First-principles data

* rhombohedral TaS2 [R-3m, no. 166], 2D sheet, 1 monolayer: optB88-vdW DOS near E_F (about ±0.2 eV) 0.538 states/eV per atom
* rhombohedral AlGa4P5 [R3m, no. 160], (11-20) face, thickness t = 3.8 Å: revPBE electron affinity (EA) 3.4 eV
* Sn4Te3S3Se2, sheet: PET-OMAD-S (machine-learned potential) formation energy from the elements -0.2 eV/atom
* rhombohedral Sr2N [R-3m, no. 166], (11-20) face, thickness t = 3.9 Å: PBE workfunction 1.9 eV
* trigonal AlGa2As2Sb [P3m1, no. 156]: PET-MAD-S 1.6 (machine-learned potential) compression modulus 61 GPa
* GeS, Sb on the S site (Sb_S) in a sheet, doped with 12.5% antimony: r2SCAN calculated largest eigenvalue gap in the neighborhood of the Fermi level 1.194 eV, calculated HOMO-LUMO gap 0.000 eV
* hexagonal TaZrB4 [P6/mmm, no. 191], neutral missing Ta atom (v_Ta), 24 atoms/cell: PBEsol mean outward relaxation of the nearest neighbours around the defect -0.041 Å, maximum displacement of a host atom from its unrelaxed position 0.045 Å
* rhombohedral HgCdSTe [R3m, no. 160], (11-20) face, thickness t = 8.7 Å: HSE06 calculated bandgap energy 1.7 eV
* orthorhombic Fe3C [Pnma, no. 62], Co on the Fe site (Co_Fe) (13-fold site), 1 out of 24: PBEsol DOS near E_F (about ±0.4 eV) 0.958 states/eV per atom, spin polarisation in the vicinity of the Fermi level -5.96 %, net magnetic moment of the simulation cell (spin only) 38.85 Bohr magnetons, highest spin magnetic moment among all atomic sites 1.762 Bohr magnetons
* PbSnSSe [P3m1], (11-20) surface, 8.2 Å film: PBEsol surface energy σ 0.3 J m⁻²
* trigonal MoSeTe [P-3m1, no. 164], 2D sheet, 1 monolayer: PBE calculated E_g^dir 1.306 eV
* rhombohedral Al10MoNb [R-3, no. 148]: PBEsol formation energy from the elements -0.2 eV/atom
* monoclinic SnGe2SiO8 [C2/m, no. 12], Al on the Sn site (Al_Sn), 1 out of 4: LDA (remark: doubtful: it includes the strain energy of another functional's geometry) ΔE_sub -3.1 eV
* fluorite-type Ga2Au: r2SCAN DOS near E_F (about ±0.4 eV) 0.302 states/eV per atom
* hexagonal PdSe [P6_3/mmc, no. 194]: LDA (remark: doubtful) average v_F 4.680 10⁵ m/s
* B2 CoFe [Pm-3m], (110) surface, 8.0 Å film: WC DOS near E_F (about ±0.2 eV) 0.683 states/eV per atom, spin polarisation in the vicinity of the Fermi level -54.50 %, highest spin magnetic moment among all atomic sites 2.928 Bohr magnetons